First-principles data

[LAK on r²SCAN geometries] Si-doped AlSb (F-43m, 5.4×10²⁰ cm⁻³, 3.12% of Al sites substituted), periodic dopant array, charge state q = 0, cell fixed to the undoped r2SCAN+rVV10 lattice, no SOC (remark: not checked against measurements; its carriers are neither clearly free nor bound): VBM shift upon doping, with host-core alignment = -0.025 eV, Bloch spectral weight of the VB edge = 99 %, Si contribution to the valence band maximum = 0.4 %, valence-band-edge spin splitting ΔEv (minority − majority) = 0.004 eV
[harmonic transition-state theory on r²SCAN+rVV10//rev-vdW-DF2] SiH2OCH3* → SiHOCH3* + H* on Si-terminated HfSi(210) (b < c < a) (remark: the same calculation in rev-vdW-DF2 missed its lab check on barriers): log10 k_fwd (s⁻¹) at 200 °C = 10.4, log10 k_fwd (s⁻¹) at 300 °C = 10.9, log10 k_fwd (s⁻¹) at 400 °C = 11.3, 300 °C reverse rate constant per site at unit coverages, log10(k/s⁻¹) = 11.7
[RPBE ΔSCF on r²SCAN+rVV10 geometries] pristine TiN (100) facet, surface Ti atom (bonded to 5 N, and to Cl of the adsorbate; level with the adsorbate-free surface's top heavy atom; one of 3 alike) beside intact adsorbed MoOCl4, surface coverage 0.86 nm⁻² (remark: its lab check passed, but had no case like this; partly dissociated, with a bond stretched by over 18%; may be in another magnetic state; its calibration, in a metal, may not carry over; may include a change of magnetic state): BE(Ti 2p3/2) relative to the Fermi edge with single-line experimental calibration = 454.63 eV
[r²SCAN-D4//ωB97X-D3(BJ)] oxidative-addition intermediate in the homogeneous gas reaction between MoI4 and N2H4 that produces Mo(NH2)2I4, spin multiplicity 3, containing both old and new bonds (remark: not checked against measurements): enthalpy minus the summed enthalpies of the isolated reactants, all at 298 K = -90.7 kJ mol⁻¹
[r2SCAN meta-GGA] amorphous mixed oxide of indium, gallium and zinc in the atomic proportions 3:2:1, Ga atom (bonded to 4 O; 3.08 Å from the defect) at interstitial H (charge +1; as a hydroxyl; nearest metals Ga at 2.4 Å, Zn at 2.5 Å, Ga at 2.8 Å, Zn at 2.9 Å and Ga at 3.1 Å) (remark: not checked against measurements; a learned potential made the glass; without the cell's charged background, about 0.2 eV higher per unit of positive charge; with the core hole its sign may differ): Ga 1s XPS binding energy shift (initial-state approximation) referenced to the mean of all Ga sites in the defect-free film = 0.22 eV, initial-state Ga 1s core-level shift (CLS) from the same atom's binding energy in the pristine structure = 0.07 eV
[RPBE] InP (indium phosphide) [F-43m], ordered As-for-P substitution (1 per 8 P sites), charge-neutral In8P7As cell with F-43m symmetry: lattice constant a_avg expressed for the parent unit cell = 6.046 Å
[harmonic transition-state theory on r²SCAN+rVV10//rev-vdW-DF2] the reaction SiH2Cl2* → SiHCl2* + H* on Ru/Si-terminated CsCl-type RuSi(110) precovered with 12.3 O per nm², 0.97 nm² cell (remark: the same calculation in rev-vdW-DF2 missed its lab check on clean surfaces' barriers; the layer has a lower arrangement that the search missed; the surface itself rearranges; the search may have missed a lower arrangement of the layer; may include a further rebuilding of the surface; any barrier to entering the layer is left out; no saddle, and the path may rise further): log10 of the probability of reaction per impinging gas molecule at 300 °C, provided the layer does not block it = -2.0
[PW6B95-D3(BJ)//ωB97X-D3(BJ)] gas-phase abstraction Nb((CH3)3CN)(N(CH3)2)3 + OH → Nb(CH3C(CH2)(CH3)N)(N(CH3)2)3 + H2O (remark: the same calculation in ωB97M-V missed its lab check on transition metals' reaction enthalpies): 298 K reaction enthalpy = -56.3 kJ mol⁻¹
[r2SCAN meta-GGA] Sb2Te3, recoiling Sb atom, tetradymite structure, bonded to 6 Te, 140-atom cell at 0 K, at r2SCAN+rVV10's lattice, kicked along [-0.49 -0.51 1 -0.26], 24° from pointing at a bonded neighbour, on a line that passes 1.3 Å from the Te atom 2.9 Å ahead, one trajectory after a recoil of 13.1 eV (remark: not checked against measurements): E_stored (relaxed defect configuration) = 2.92 eV
[BEEF-vdW on rev-vdW-DF2 geometries] bare Pd(111), ordered monolayer of the carboxylic acid C19H38O2 (R-COOH → RCOO* + ½ H2, R = octadecyl) (remark: not checked against measurements; r2SCAN+rVV10's magnetism here may be an artefact; a small difference, which magnifies errors): reaction energy per additional molecule as coverage goes from 3.81 to 4.36 nm⁻² (negative if favourable) = -0.5 eV, reaction energy per additional molecule as coverage goes from 4.36 to 5.09 nm⁻² (negative if favourable) = 0.7 eV
[rev-vdW-DF2] OH-terminated monoclinic HfO2(001) (7.6 bridging OH nm⁻²), band of the antisymmetric Hf-O stretch of O bonded to two Hf and Mo (mixed with the antisymmetric Mo-O stretch of O bonded to two Hf and Mo; the higher in wavenumber of 2 such; one mode per cell) at the reacting site after the step O-H* + O-MoO2Cl* → (O)2MoO2* + HCl (earlier: MoO2Cl2 binds at O-H and loses Cl as HCl), in-plane cell area of 1.1 nm² (remark: such values missed their lab check in r2SCAN+rVV10; the product may have lower forms): harmonic normal-mode frequency = 638 1/cm
[HSE06 on r²SCAN+rVV10 geometries] Pr-doped tetragonal (P42/nmc) ZrO2 with Pr on 12.5% of cation sites and compensating vacancies on 3.12% of O sites, zero stress, one Zr28Pr4O62 special quasirandom structure (SQS) (remark: not checked against measurements; the polar phase is strongly distorted; 4f levels left out): highest occupied level relative to that of the polar Pca2_1 phase, aligned at the anions = -0.11 eV, conduction band minimum relative to that of the polar Pca21 phase (aligned at the anions) = 0.17 eV